Simulation summary

Formula & Space group & Case & Method & Remark & Result & experiment \\
\hline
InGaZnO4 & P2/m & Ga on Zn's site next to a vacancy of In, with its cations ordered, on the In site with 6 O neighbours at a mean 2.19 Å, net spin 2 μB at charge 0 and 1 μB at charge -1 & HISS & one charge is never the lowest (negative U); the same atoms are lower as another defect; this method missed its lab check & trap level E$_t$ − E$_v$ (0/-) 1.35 eV; trap depth E$_c$ − E$_t$ (0/-) 2.69 eV & - \\
single Cl adatom on 4% biaxially tensile-strained freestanding monolayer 2H-MoS$_2$ & - & - & rev-vdW-DF2 & such values missed their lab check & trap level E$_t$ − E$_v$ (+/0) 0.07 eV; trap depth E$_c$ − E$_t$ (+/0) 0.83 eV; charge-state transition energy E(+1/0) on the absolute vacuum scale -5.87 eV; trap level E$_t$ − E$_v$ (0/-) 0.78 eV; trap depth E$_c$ − E$_t$ (0/-) 0.12 eV; charge-state transition energy E(0/-1) on the absolute vacuum scale -5.16 eV & - \\
ordered ZnSe$_{0.25}$S$_{0.75}$ & P-43m, #215 & hydrogen-for-sulfur substitution, ordered alloy & DD-RSH-CAM & this method missed its lab check & trap level E$_t$ − E$_v$ (+/-) 2.62 eV; trap depth E$_c$ − E$_t$ (+/-) 1.09 eV & - \\
4H-silicon carbide & - & chlorine-for-carbon substitution next to a silicon vacancy defect, ground-state configuration in each charge state & DD-r²SCAN & not checked against measurements & trap level E$_t$ − E$_v$ (0/-) 2.13 eV; pressure coefficient of ε(0/-1) − E$_V$ 1 meV/GPa; pressure coefficient of E$_C$ − ε(0/-1) 2 meV/GPa & - \\
ordered Ga$_{0.25}$Al$_{0.75}$P & P-43m, #215 & potassium interstitial, ordered alloy & r²SCAN with HSE06 band edges + a hydrogenic model with r²SCAN's band mass & a lower state may be missing & trap level E$_t$ − E$_v$ (+/0) 2.16 eV; trap depth E$_c$ − E$_t$ (+/0) 0.15 eV & - \\
anatase titanium dioxide & I4$_1$/amd, #141 & titanium vacancy defect, spin magnetic moments of 1 and 0 μB in charge states -1 and -2, respectively, metastable in charge state -1 & DD-r²SCAN & one charge is never the lowest (negative U) & trap level E$_t$ − E$_v$ (-/2-) 1.96 eV; trap depth E$_c$ − E$_t$ (-/2-) 2.01 eV & - \\
Mg3CdTe4 & P-43m & interstitial W, an ordered alloy & DD-RSH-CAM & a lower state may be missing; spin-orbit coupling matters here, and is left out; less sure for a partly filled d or f shell; this method missed its lab check & trap level E$_t$ − E$_v$ (3+/2+) 0.98 eV; trap depth E$_c$ − E$_t$ (3+/2+) 2.38 eV & - \\
wurtzite ZnO & P63mc & Ag on Zn's site next to a vacancy of O, in its lowest form at each charge & HSEsol & not checked against measurements & trap level E$_t$ − E$_v$ (+/-) 1.55 eV; pressure coefficient of ε(+1/-1) − E$_V$ -49 meV/GPa; pressure coefficient of E$_C$ − ε(+1/-1) 64 meV/GPa & - \\
gallium phosphide & - & selenium-for-phosphorus substitution & r²SCAN with HSE06 band edges + a hydrogenic model with r²SCAN's band mass & this method missed its lab check & trap level E$_t$ − E$_v$ (+/0) 2.23 eV; trap depth E$_c$ − E$_t$ (+/0) 0.03 eV & GaP (zincblende, F-43m): defect level below the conduction band 0.105 eV (for Se, donor, P site), defect level below the conduction band 0.102 eV (for Se, donor, P site) \\
an extra Ir atom in amorphous SiOCN with 11% H & - & mean over cells' lowest sites & PBEsol on r²SCAN geometries & not checked against measurements; the glass is a bond-switching model; inside a band & trap level E$_t$ − E$_v$ (2+/+) -0.27 eV & - \\
galena (lead sulfide) & - & potassium interstitial & DD-RSH-CAM + a hydrogenic model with r²SCAN's band mass & a lower state may be missing; spin-orbit coupling matters here, and is left out; this method missed its lab check & trap level E$_t$ − E$_v$ (+/0) 0.59 eV; trap depth E$_c$ − E$_t$ (+/0) 0.00 eV & - \\
Aurivillius-phase SrBi2Ta2O9 & Cmc21 & Pt on Ta's site & HSE06 & spin-orbit coupling matters here, and is left out; less sure for a partly filled d or f shell; the carriers may be the host's own; a charge may not be stable; the host's gap is unsure & trap level E$_t$ − E$_v$ (4+/+) 0.49 eV; trap depth E$_c$ − E$_t$ (4+/+) 3.27 eV & - \\
silicon & - & substitutional platinum next to a fluorine interstitial, ground-state configuration in each charge state & DD-r²SCAN & - & trap level E$_t$ − E$_v$ (+/0) 0.61 eV; pressure coefficient of ε(+1/0) − E$_V$ 26 meV/GPa; pressure coefficient of E$_C$ − ε(+1/0) -43 meV/GPa & - \\
one extra Tl atom in porous carbon-doped silicon oxide (SiCOH) with two methyl groups for each three Si & - & averaged over the lowest-energy site in each cell & PBEsol on r²SCAN geometries & not checked against measurements; the glass is a bond-switching model; inside a band & trap level E$_t$ − E$_v$ (2+/+) -1.32 eV & - \\
Pb substituting for Ga in free-standing monolayer GaS & - & - & dielectric-dependent range-separated hybrid r²SCAN & such values missed their lab check & trap level E$_t$ − E$_v$ (+/0) 2.21 eV; trap depth E$_c$ − E$_t$ (+/0) 2.08 eV; charge-state transition energy E(+1/0) on the absolute vacuum scale -5.12 eV; trap level E$_t$ − E$_v$ (0/-) 2.80 eV; trap depth E$_c$ − E$_t$ (0/-) 1.49 eV; charge-state transition energy E(0/-1) on the absolute vacuum scale -4.53 eV & - \\
As2Se3 & C2/m & interstitial Ta & DD-RSH-CAM & a lower state may be missing; the guest may have taken a host atom's site; spin-orbit coupling matters here, and is left out; less sure for a partly filled d or f shell; a charge may not be stable; an unsure finite-size correction; this method missed its lab check & trap level E$_t$ − E$_v$ (5+/3+) 0.12 eV; trap depth E$_c$ − E$_t$ (5+/3+) 0.82 eV & - \\
sapphire (alumina) & - & iron interstitial, ground-state configuration in each charge state & r2SCAN & the spin is unsure; not checked against measurements & trap level E$_t$ − E$_v$ (2+/+) 4.10 eV; pressure coefficient of ε(+2/+1) − E$_V$ 9 meV/GPa; pressure coefficient of E$_C$ − ε(+2/+1) 41 meV/GPa & - \\
cubic diamond (carbon) & - & carbon self-interstitial, spin magnetic moments of 1 and 0 μB in charge states -1 and -2, respectively, metastable in charge state -1 & DD-r²SCAN & - & trap level E$_t$ − E$_v$ (-/2-) 5.17 eV; trap depth E$_c$ − E$_t$ (-/2-) 0.41 eV & - \\
Co atom dissolved interstitially in amorphous Si$_4$O$_5$N$_2$ & - & averaged over the lowest-energy site in each cell & r2SCAN & not checked against measurements; a learned potential made the glass; charge or spin leaves the guest in some cells; inside a band & trap level E$_t$ − E$_v$ (3+/2+) -1.16 eV & - \\
ferroelectric lithium tantalate & - & palladium-for-tantalum substitution & HSE06 & less sure for a partly filled d or f shell; a charge may not be stable; the host's gap is unsure & trap level E$_t$ − E$_v$ (-/2-) 3.09 eV; trap depth E$_c$ − E$_t$ (-/2-) 2.34 eV; trap level E$_t$ − E$_v$ (2-/3-) 3.30 eV; trap depth E$_c$ − E$_t$ (2-/3-) 2.13 eV; trap level E$_t$ − E$_v$ (3-/4-) 4.82 eV; trap depth E$_c$ − E$_t$ (3-/4-) 0.61 eV & - \\
ordered In$_{0.5}$Al$_{0.5}$P & P-4m2, #115 & potassium-for-indium substitution & G0W0 from r²SCAN + r²SCAN relaxation energies & not converged with the cell's size; not checked against measurements & trap level E$_t$ − E$_v$ (-/2-) 1.33 eV & - \\
silicon carbodiimide nitride & Aea2, #41 & gadolinium-for-carbon substitution & DD-RSH-CAM & this method missed its lab check; 4f levels left out & trap level E$_t$ − E$_v$ (3+/+) 2.31 eV; trap depth E$_c$ − E$_t$ (3+/+) 5.15 eV; trap level E$_t$ − E$_v$ (+/0) 2.99 eV; trap depth E$_c$ − E$_t$ (+/0) 4.46 eV; trap level E$_t$ − E$_v$ (0/-) 3.71 eV; trap depth E$_c$ − E$_t$ (0/-) 3.75 eV & - \\
monoclinic zirconia & - & cadmium-for-zirconium substitution, net spin moment: 1 μB for charge -1, 0 μB for charge -2 & HSE06 & one charge is never the lowest (negative U) & trap level E$_t$ − E$_v$ (-/2-) 1.07 eV; trap depth E$_c$ − E$_t$ (-/2-) 4.22 eV & - \\
interstitial O in non-crystalline In$_2$O$_3$ & - & site whose q = 0 relaxed structure is a peroxide, In–O distances 2.21 and 2.42 Å to one O and 2.25, 2.32 and 2.56 Å to its partner & HSE06 & a learned potential made the glass; not checked against measurements, and a related check on crystals missed; one site in one model & trap level E$_t$ − E$_v$ (0/2-) 1.04 eV & - \\
ferroelectric lithium niobate & R3c, #161 & molybdenum interstitial & DD-RSH-CAM & a lower state may be missing; less sure for a partly filled d or f shell; a charge may not be stable; the guest may have taken a host atom's site; this method missed its lab check & trap level E$_t$ − E$_v$ (2+/+) 5.05 eV; trap depth E$_c$ − E$_t$ (2+/+) 1.14 eV & - \\
extra tantalum atom in fluorosilicate glass (SiOF) with F content of 7% & - & averaged over the lowest-energy site in each cell & HSE06 on r²SCAN geometries & not checked against measurements; the glass is a bond-switching model & trap level E$_t$ − E$_v$ (3+/2+) 2.18 eV; trap level E$_t$ − E$_v$ (2+/+) 2.66 eV; trap level E$_t$ − E$_v$ (+/0) 4.02 eV & - \\
gallium nitride & - & boron-for-gallium substitution next to a gallium vacancy defect, ground-state configuration in each charge state & DD-r²SCAN & not checked against measurements & trap level E$_t$ − E$_v$ (-/2-) 2.18 eV; pressure coefficient of ε(-1/-2) − E$_V$ 4 meV/GPa; pressure coefficient of E$_C$ − ε(-1/-2) 34 meV/GPa & - \\
one Ni adatom on unsupported pentagonal single-layer PdS$_2$ & - & - & r²SCAN+rVV10 & such values missed their lab check & trap level E$_t$ − E$_v$ (0/-) 1.35 eV; trap depth E$_c$ − E$_t$ (0/-) 0.09 eV; charge-state transition energy E(0/-1) on the absolute vacuum scale -4.40 eV & - \\
α-quartz germanium dioxide & - & nitrogen-for-oxygen substitution, net spin moment: 2 μB for charge +1, 1 μB for charge 0 & DD-r²SCAN & the same atoms are lower as another defect & trap level E$_t$ − E$_v$ (+/0) 2.71 eV; trap depth E$_c$ − E$_t$ (+/0) 5.11 eV & - \\
polar orthorhombic hafnium oxide & Pca2$_1$, #29 & scandium-for-hafnium substitution, net spin moment: 1 μB for charge 0, 0 μB for charge -1 & r2SCAN & the same atoms are lower as another defect; this method missed its lab check & trap level E$_t$ − E$_v$ (0/-) 0.09 eV; trap depth E$_c$ − E$_t$ (0/-) 4.85 eV & - \\
bixbyite yttrium oxide & - & zinc-for-yttrium substitution, Y site surrounded by 6 O atoms averaging 2.28 Å away, m$_{tot}$(q = 0) = 1 μB, m$_{tot}$(q = -1) = 0 μB & HSE06 & the same atoms are lower as another defect & trap level E$_t$ − E$_v$ (0/-) 1.07 eV; trap depth E$_c$ − E$_t$ (0/-) 4.58 eV & - \\
an extra Ca atom in amorphous SiOCN with 11% H & - & mean over cells' lowest sites & HSE06 on r²SCAN geometries & not checked against measurements; the glass is a bond-switching model; a charge between them is left out, as it didn't stay on the guest & trap level E$_t$ − E$_v$ (2+/0) 2.90 eV & - \\